Simulation summary

Formula	Symmetry	Case	Theory	Remark	Cell volume per atom [Å³/atom]
D88 Mn5Ge3	-	-1.2% biaxial strain in the (0001) plane	CHGNet 0.3.0 (machine-learned potential)	-	13.6
inverse Heusler Mn2CoSi	F-43m, no. 216	-	PBEsol	-	10.8
LaYSn2Sb2O12	P31m	+0.75% biaxial strain in the (0001) plane	PET-MAD-S 1.6 (machine-learned potential)	-	14.0
Cd1 F1 O2 Sb1	P2_1/m, no. 11	-1% uniaxial strain along [010]	HSE06+D3	-	15.7
Au5 Zn3	P4/mmm, no. 123	at 20 GPa	PET-OMat-S (machine-learned potential)	-	14.7
C15 UAl2	-	-	HSE06	doubtful	19.4
Co2 Mn1 Se4	C2/m, no. 12	-	PBEsol	-	15.8
Au2 Pt3 Ti1	Cmmm, no. 65	-	HSE06	-	15.8
FeRh4ZnSn2	P4/mmm	-	PBEsol	not the ground state	14.7
C1 Ge5 Si4	Imm2, no. 44	at 2.5 GPa	GFN1-xTB (tight binding)	-	20.1
Mg2 O4 Sn1 Zn1	P2/m, no. 10	at 16 GPa	MACE-MPA-0 (machine-learned potential)	-	10.4
F5 O2 Pd1	P1, no. 1	-	rev-vdW-DF2	-	12.6